ScNiAlN in No. 129
functional: DFT (r2SCAN)
interband contribution to ε_2 at 0.5 eV: 35
interband contribution to ε_2 at 0.75 eV: 22
interband contribution to ε_2 at 1 eV: 16
interband contribution to ε_2 at 1.25 eV: 12
interband contribution to ε_2 at 1.5 eV: 9.2
interband contribution to ε_2 at 2 eV: 11